PBE+D3(BJ) run on WTiMoS6 (Cm), ultrathin sheet, 1L finished: average distance from each atom to its closest neighbor = 2.396 Å, distance between the outermost atomic planes = 3.207 Å, lattice parameter a = 3.194 Å, b-axis lattice constant = 16.69 Å